First-principles data

Crystal, Space group, System, Theory, Result
C₂H₂AgClN₂S₂, P2₁2₁2₁, "(001) surface, top layer S, then Ag, from the bulk band edges", hybrid DFT (HSE06), ionization potential (IP) 6.53 eV
Ba₈Al₁₀O₅(BO₃)₁₂, P-1, H at an interstitial site, r2SCAN with HSE06 band edges, (-/+) defect level above the top of the valence band 3.88 eV; (-/+) defect level below the bottom of the conduction band 2.36 eV
Pt₅InSi, P4/mmm, "(100) surface, top layer Pt₂In, then Pt₃Si", DFT (r2SCAN), work function φ 4.69 eV
Na₂Zn₂Si₂O₇, Ama2, "(100) surface, top layer a half layer of Na, then O", DFT (r2SCAN), filled surface-state level above Ev 0.31 eV; tensile surface stress τ averaged over in-plane directions -0.3 N/m